We ran r2SCAN ΔSCF on r2SCAN+rVV10 geometries on a surface Cu atom (bonded to H and 8 Cu; level with the adsorbate-free surface's top heavy atom; one of 4 alike) beside adsorbed atomic H on bare Cu(100) surface (coverage 0.99 per nm²) and found that its BE(Cu 2p3/2) relative to the Fermi edge with single-line experimental calibration is 932.60 eV, its Cu 2p3/2 binding energy shift relative to the substrate peak is -0.20 eV, its Cu 2p3/2 CLS in the initial-state approximation, relative to the substrate peak is -0.43 eV and its Cu 2p3/2 final-state shift vs. the substrate line is 0.23 eV.